Computed values

a-InGaZnO4 at a low density of 5.24 g/cm³, In atom (bonded to 5 O; to 6 O without the defect; 2.87 Å from the defect) at an O vacancy holding one H (charge -1; as H on metal; the missing O was bonded to 2 In and 1 Ga; nearest metals In at 1.6 Å, In at 2.0 Å, In at 2.9 Å, In at 3.5 Å and Ga at 3.5 Å) / r2SCAN (remark: such values missed their lab check, which had only other elements; a learned potential made the glass; metals trap two of the electrons, and in HSE06 such forms are almost never as stable as charge +1) / quadrupole coupling C_Q of ¹¹⁵In: 405 MHz / field-gradient asymmetry η: 0.61
atomic N adsorbed on α-quartz SiO2(0001) with 9.7 geminal silanols per nm², coverage 0.70 per nm², reacted: NOH (with OH from the surface, on Si) / HSE06-D3//r²SCAN+rVV10 (remark: the same calculation in r2SCAN+rVV10 missed its lab check; other products may be lower) / reactive adsorption energy from the gas (negative if exothermic): -1.01 eV